DFT results

When Cs2BeS2 in P21/c is calculated with r2SCAN+rVV10, the electron effective mass along the b axis is 0.40 m_e, the electron effective mass at 7° from the a axis is 0.44 m_e and the effective electron mass at 7° to the ab-plane normal is 0.53 m_e. When NaCaTlSn in F-43m is calculated with DFT (r2SCAN), the average electron effective mass is 0.14 m_e. We ran r2SCAN+rVV10 shifted to the HSE06 gap on Rb3H2I3 in P-1 and found that its refractive index in the long-wavelength limit is 1.74, its electronic part of the relative permittivity (εel) is 3.04, its real refractive index (589 nm) is 1.78, its optical anisotropy Δn in the long-wavelength limit is 0.032, its birefringence (λ = 589 nm) is 0.035 and its constringence is 26. We ran r2SCAN+U on Na-ordered P2-NaCo2O4 and found that its elastic constant C44 is 21.7 GPa, its elastic constant C55 is 103 GPa and its elastic constant C66 is 15.5 GPa. We ran r2SCAN+rVV10 on La3RuBr3 in I4132 and found that its La 5d projected DOS at the Fermi level (states/eV per La atom) is 1.02, its La 4f projected DOS at the Fermi level (states/eV per La atom) is 0.064, its Ru 4d projected DOS at the Fermi level (states/eV per Ru atom) is 0.12 and its Br 4p projected DOS at the Fermi level (states/eV per Br atom) is 0.073. We ran DFT (r2SCAN) on LiLaZr2N4 in Cmcm and found that its ⟨q_Bader⟩(Li) is 0.83 e, its ⟨q_Bader⟩(La) is 1.87 e, its ⟨q_Bader⟩(Zr) is 2.31 e and its ⟨q_Bader⟩(N) is -1.83 e. When C2H8Br3CuNO in P-1 is calculated with r2SCAN+rVV10, the band-gap shift per unit pressure is -23.1 meV/GPa, the calculated band gap volume deformation potential is 0.38 eV, the calculated change in the smallest direct energy gap per unit volumetric strain is 0.33 eV, the volume scaling exponent of the magnetic moment is 0.04 and the bulk modulus B is 16.3 GPa. We ran r2SCAN+rVV10 on Rb2PrTmS4 in P2/m (remark: 4f levels left out) and found that its calculated band gap is 2.51 eV. We ran r2SCAN+rVV10 on Rb3Zr2P5S18 in Cc and found that its calculated Eg (direct) is 2.21 eV. When C2H7N7O in P21/c is calculated with r2SCAN+rVV10, the me*[100] is 5.4 m_e. When MgNiP2O7 in P21/c is calculated with r2SCAN+U, the elastic constant C11 is 253 GPa, the elastic constant C12 is 94.8 GPa, the elastic constant C13 is 81.0 GPa, the elastic constant C22 is 206 GPa, the elastic constant C23 is 78.6 GPa and the elastic constant C33 is 192 GPa. We ran r2SCAN+rVV10 on elemental antimony in I41/amd and found that its absorption cross section per unit volume of a small sphere in water from 400 to 700 nm is 7.6 μm²/μm³ and its absorption cross section per unit volume of a small sphere in water from 700 to 1350 nm is 1.2 μm²/μm³.